A sheet of V2MoO8 (+1% uniaxial strain along a shortest lattice vector, other dimensions held) was studied in r2SCAN (remark: doubtful), where its electron affinity equals 7.15 eV.
Within PBEsol, a sheet of BaSnO2 (remark: doubtful) is found to have an electron affinity of 2.92 eV.
Within r2SCAN, a sheet of Ga4TeSeS2 (remark: doubtful) is found to have an electron affinity of 3.97 eV.
Within PBE0@PBE, a sheet of Zr2Se3S (+3% biaxial strain in its plane) (remark: doubtful) is found to have an electron affinity of 4.37 eV.
Within PBE+D4, a 2D slab of antimony trisulfide is found to have an electron affinity of 4.46 eV.
A 2D slab of Ga₄N₃Cl₃ (uniaxially strained by -2% along a shortest lattice vector) was studied in PBE+D3(BJ) (remark: doubtful), where its electron affinity equals 3.99 eV.
Within PBE, a sheet of ZrSnS2Se2 (+0.5% biaxial strain in its plane) is found to have an electron affinity of 6.19 eV.
Within r2SCAN, a 2D slab of SnZrS₄ is found to have an electron affinity of 6.25 eV.